* Zr<sub>2</sub>RhPd (Amm2, no. 38): DFT (r2SCAN) 4d orbital population per Zr atom (occupied states) 2.9, normalized first moment of the occupied Zr 4d projected density of states about E<sub>F</sub> -2.40 eV, 4d orbital population per Rh atom (occupied states) 8.3, normalized first moment of the occupied Rh 4d projected density of states about E<sub>F</sub> -2.90 eV, 4d orbital population per Pd atom (occupied states) 9.1, normalized first moment of the occupied Pd 4d projected density of states about E<sub>F</sub> -4.04 eV
* Na<sub>6</sub>NiO<sub>4</sub> (Cc, no. 9): r²SCAN+U valence-band effective DOS at 300 K 4.7e+20 cm^-3, E(VB) − E(VB−1) in the spin channel of the valence-band maximum 0.00 eV, energy separation between the spin-up and spin-down valence-band maxima 0.37 eV
* C5H9N3 (P21/c): r²SCAN+rVV10 formation energy -0.09 eV atom⁻¹
* TiTe<sub>5</sub> (Cm, no. 8): r²SCAN+rVV10 second-order elastic constant C<sub>46</sub> 1.2 GPa